When Ba2MnH6P4O16 in P21/c, #14 is calculated with HSE06 hybrid DFT, the theoretical bandgap is 5.90 eV.
We ran r2SCAN meta-GGA on UPTe in I4/mmm and found that its unscreened Drude plasma energy is 2.15 eV, its first (lowest) plasmon energy is 17.36 eV, its solar absorptivity of the opaque material is 53 %, its visible light transmission (VLT) through a 10 nm film is 32 % and its average interband contribution to Im(ε) in the 800–2500 nm range is 23.
We ran r2SCAN meta-GGA on the tungsten chromium phosphide WCrP2 in Pmc21, #26 and found that its DOS at EF with SOC is 0.49 per eV per atom and its atomisation energy per atom including spin-orbit effects is 4.89 eV atom⁻¹.
When zinkosite (ZnSO4) is calculated with r2SCAN meta-GGA, the VB1–VB2 splitting is 0.00 eV.
When Mg4PdPt intermetallic in C2/m, #12 is calculated with r2SCAN meta-GGA, the n(Pd 4d) per atom summed over filled states is 9.7, the occupied Pd 4d band centre relative to EF is -3.21 eV, the n(Pt 5d) per atom summed over filled states is 9.5 and the occupied Pt 5d band centre relative to EF is -3.34 eV.
When Tb4IrIn intermetallic in F-43m, #216 is calculated with r2SCAN meta-GGA, the mean atoms-in-molecules (AIM) charge on Tb is 1.03 e, the mean atoms-in-molecules (AIM) charge on Ir is -2.60 e and the mean atoms-in-molecules (AIM) charge on In is -1.47 e.
We ran r2SCAN meta-GGA on CrRu3Ga2 intermetallic in P4/mmm, #123 and found that its DOS at EF is 0.60 per eV per atom.
We ran r2SCAN meta-GGA on SrPdGa3 intermetallic in Cmcm, #63 and found that its optical absorption per unit volume of a small spherical particle in water between 400 and 700 nm is 21 μm²/μm³ and its optical absorption per unit volume of a small spherical particle in water between 700 and 1350 nm is 4.8 μm²/μm³.
We ran HSE06 hybrid DFT on the sodium yttrium chloride NaYCl4 in P2/c, #13 and found that its theoretical bandgap is 6.04 eV.
When LiGaN4H8 in P21, #4 is calculated with r2SCAN+rVV10, the hole eff. mass (b direction) is 1.4 mₑ, the hole band mass in a direction inclined at 2° to [001] is 3.4 mₑ and the hole effective mass at 2 degrees from the direction perpendicular to the bc plane is 7.2 mₑ.
We ran r2SCAN meta-GGA on V5NiRu6 intermetallic in Immm, #71 and found that its K0 is 253 GPa.
We ran r2SCAN+rVV10 shifted to the HSE06 gap on ReC2O2I2 in R-3 and found that its theoretical onset energy in excess of the band gap Eg is 0.22 eV, its direct optical absorption onset E_onset at 10 μm⁻¹ is 2.14 eV, its direct contribution to the absorption coefficient at 589 nm is 8.1 per μm and its ideal solar cell efficiency for a 0.5 μm thick absorber with direct absorption only is 21.1 %.
When Sr3Cu intermetallic in P63/mcm, #193 is calculated with r2SCAN+rVV10, the Bader volume averaged over Sr sites is 40.5 Å3 and the Bader volume averaged over Cu sites is 53.4 Å3.
We ran r2SCAN meta-GGA on MnPd2Au6 intermetallic in C2/m, #12 and found that its theoretical band gap in the presence of spin-orbit coupling is 0.00 eV.
When CsRb2AlBi2 in Ibam is calculated with r2SCAN+rVV10, the E_hull is 22 meV/atom, the cohesive energy Ec is 2.33 eV atom⁻¹, the mass density is 4.68 g/cm³ and the DFT+SOC formation energy is -0.436 eV atom⁻¹.
We ran r2SCAN shifted to the HSE06 gap on WTmO4Cl in P-1, #2 and found that its refractive index at 589 nm in a direction 47° from the b axis is 1.89, its refractive index at 589 nm at 24° to the c axis is 1.95 and its n(589 nm) at 47° from the a axis is 1.96.
We ran r2SCAN meta-GGA on NiPdZn2 in P4/mmm and found that its n(Ni 3d) per atom summed over filled states is 9.1, its occupied Ni 3d band centre relative to EF is -1.83 eV, its n(Pd 4d) per atom summed over filled states is 9.6, its occupied Pd 4d band centre relative to EF is -3.34 eV, its n(Zn 3d) per atom summed over filled states is 10 and its occupied Zn 3d band centre relative to EF is -7.47 eV.
We ran r2SCAN meta-GGA on the lanthanum gallium aluminum sulfide LaGa2AlS6 in C2/c, #15 and found that its minimum Al–S interatomic distance is 2.22 Å, its minimum Ga–S interatomic distance is 2.26 Å and its minimum La–S interatomic distance is 2.85 Å.
When ordered LaAgGe0.5Si0.5 in P3m1, #156 is calculated with r2SCAN meta-GGA, the K0 is 77 GPa.
We ran r2SCAN meta-GGA on SrIn2 intermetallic in P63/mmc, #194 and found that its Bader volume averaged over Sr sites is 20.9 Å3 and its Bader volume averaged over In sites is 34.3 Å3.
We ran r2SCAN meta-GGA on NbNiCuZn in F-43m and found that its Bader volume averaged over Nb sites is 13.7 Å3, its Bader volume averaged over Ni sites is 13.7 Å3, its Bader volume averaged over Cu sites is 12.9 Å3 and its Bader volume averaged over Zn sites is 12.5 Å3.
We ran r2SCAN meta-GGA on Ca2Zn5Ga3 intermetallic in Ibam, #72 and found that its DOS at EF is 0.34 per eV per atom.
We ran r2SCAN meta-GGA on La2Y2Co intermetallic in C2/m, #12 and found that its ρλ product along the least favorable axis is 40.1 ×10⁻¹⁶ Ω m² and its spin polarization P of the electric current is -1 %.
When the bismuth aluminum sulfide BiAlS2 in P3m1, #156 is calculated with r2SCAN+rVV10, the Drude plasma energy ħΩ_p is 4.98 eV, the r.m.s. Fermi speed is 13.1 ×10⁵ m/s, the ρ0 × λ is 26.1 ×10⁻¹⁶ Ω m², the plasma frequency along the direction where it is lowest is 0.41 eV, the ωp,max is 6.10 eV and the electrical resistivity times electron mean free path (ρ·λ) for transport along the best axis is 17.4 ×10⁻¹⁶ Ω m².